compound	system	functional	Hirshfeld charge on the V atom [e]	Hirshfeld charge on the lone H on the central V [e]	Hirshfeld charge on each methylamido ligand [e]	Hirshfeld spin population on the V atom	Hirshfeld spin population on the lone H on the central V	Hirshfeld spin population on each methylamido ligand
gaseous VH(NHMe)3⁻	triplet, anion of: hydridotris(methylamido)vanadium	ωB97X-D3(BJ)	0.22	-0.25	-0.32	1.86	0.01	0.04